Calculated properties

Task: estimate the LDA result for the (100) facet of HInO2 (Pmn2_1) (11.7 Å thick layer) (remark: doubtful: it includes the strain energy of another functional's geometry).
Answer: specific surface energy 1.5 J m-2

Q: What does GGA-PBE give for the (110) facet of lead germanide (PbGe) (F-43m) (4.6 Å thick layer)?
A: The specific surface energy is 0.4 J m-2.

Task: estimate the GGA-PBEsol result for the (101) facet of Ta2Co intermetallic (I4/mcm) (3.8 Å thick layer).
Answer: specific surface energy 3.0 J m-2

Q: What does GGA-PBE give for the (11-20) facet of beta-NaS (P6_3/mmc) (6.8 Å thick layer)?
A: The specific surface energy is 0.4 J m-2.

Q: What does CHGNet 0.3.0 (machine-learned potential) give for the (11-20) facet of ordered In0.75Al0.25N (P3m1) (3.4 Å thick layer)?
A: The specific surface energy is 0.7 J m-2.

Task: estimate the GGA-PBEsol result for the (001) surface of CdSnO3 (C2/m) (7.2 Å film) (remark: doubtful: it includes the strain energy of another functional's geometry).
Answer: specific surface energy 0.9 J m-2

Q: What does PBE+D3(BJ) give for the (100) facet of ordered Ge0.5Si0.5O2 (Pmn2_1) (5.6 Å thick layer) (remark: doubtful: it includes the strain energy of another functional's geometry)?
A: The specific surface energy is 1.2 J m-2.

Q: What does WC give for the (100) surface of GeAs (I4mm) (9.3 Å film) (remark: doubtful: it includes the strain energy of another functional's geometry)?
A: The specific surface energy is 0.7 J m-2.

Task: estimate the PET-OMat-S (machine-learned potential) result for the (010) surface of CoCuGaAs (Pmn21) (17.3 Å film).
Answer: specific surface energy 1.4 J m-2

Q: What does GGA-PBEsol give for the (10-10) facet of TaCr2 intermetallic (P6_3/mmc) (12.6 Å thick layer) (remark: doubtful)?
A: The specific surface energy is 3.5 J m-2.

Q: What does EAM (force field) give for the (100) surface of Fe3Co2Pd (Cmmm) (8.0 Å film)?
A: The specific surface energy is 1.6 J m-2.

Q: What does GGA-PBEsol give for the (010) facet of lead tin selenide (Pb5SnSe6) (C2/m) (6.4 Å thick layer)?
A: The specific surface energy is 0.6 J m-2.

Q: What does PET-OMat-S (machine-learned potential) give for the (10-10) surface of wurtzite AlN (P63mc) (10.8 Å film)?
A: The specific surface energy is 2.2 J m-2.

Q: What does PET-OMat-S (machine-learned potential) give for the (001) surface of TiRuSi (Pnma) (7.2 Å film)?
A: The specific surface energy is 2.2 J m-2.

Q: What does GGA-PBEsol give for the (11-20) facet of AuCuSn2 intermetallic (P-3m1) (4.2 Å thick layer)?
A: The specific surface energy is 0.8 J m-2.

Q: What does RPBE give for the (010) surface of MgZn3O4 (Cm) (8.1 Å film) (remark: doubtful: it includes the strain energy of another functional's geometry)?
A: The specific surface energy is 1.1 J m-2.

Task: estimate the LAK result for the (0001) surface of Ag3AuS2 (R32) (8.2 Å film) (remark: doubtful: it includes the strain energy of another functional's geometry).
Answer: specific surface energy 0.7 J m-2

Task: estimate the GGA-PBEsol result for the (100) facet of hafnium tantalum carbide (HfTa4C5) (C2/m) (9.1 Å thick layer).
Answer: specific surface energy 3.9 J m-2

Task: estimate the GGA-PBE result for the (100) facet of titanium niobium oxide (TiNbO4) (Cmmm) (13.4 Å thick layer).
Answer: specific surface energy 0.5 J m-2

Q: What does optB86b-vdW give for the (11-20) facet of gallium aluminum nitride (Ga2AlN3) (P3m1) (9.5 Å thick layer) (remark: doubtful: it includes the strain energy of another functional's geometry)?
A: The specific surface energy is 2.2 J m-2.

Task: estimate the r2SCAN+D4 result for the (110) facet of magnesium oxide (MgO) (19.3 Å thick layer) (remark: doubtful: it includes the strain energy of another functional's geometry).
Answer: specific surface energy 2.6 J m-2
Experimentally, MgO (Fm-3m) has a mean surface energy of 1.04 J/m² (total surface energy, extrapolated to 0 K, heat of solution).

Task: estimate the r²SCAN result for the (110) facet of chalcopyrite CdGeAs2 (8.4 Å thick layer).
Answer: specific surface energy 0.6 J m-2

Q: What does MACE-MPA-0 (machine-learned potential) give for the (110) facet of ordered In0.5Ga0.5N (I-42d) (3.4 Å thick layer)?
A: The specific surface energy is 1.2 J m-2.

Q: What does SevenNet-l3i5 (machine-learned potential) give for the (100) facet of strontium cobalt nickel arsenide (SrCoNiAs2) (I-4m2) (6.0 Å thick layer)?
A: The specific surface energy is 0.7 J m-2.